{"compound": "Cs2TiCl3Br3", "space_group": "R3m", "method": "PET-OMat-S (machine-learned potential)", "volume [A^3/atom]": 35.6}
{"compound": "YScIn2O6", "space_group": "R3", "method": "GGA-PBE", "volume [A^3/atom]": 13.3}